Simulation summary

A (101) slab of ordered Mg$_{0.5}$Hg$_{0.5}$S (I$\bar{4}$2d) was studied in DFT (r2SCAN), where its surface energy equals 0.54 J/m².